Hf3TiO8 (I-42m); r²SCAN (remark: doubtful: it includes the strain energy of another functional's geometry); ΔE_mix vs. P42/nmc HfO2 and P42/nmc TiO2 -30.03 meV per atom
HfTiO4 (I41/a); r²SCAN (remark: doubtful: it includes the strain energy of another functional's geometry); ΔE_mix vs. P42/nmc HfO2 and P42/nmc TiO2 -62.11 meV per atom
HfTi3O8 (I-42m); r²SCAN (remark: doubtful: it includes the strain energy of another functional's geometry); ΔE_mix vs. P42/nmc HfO2 and P42/nmc TiO2 -11.28 meV per atom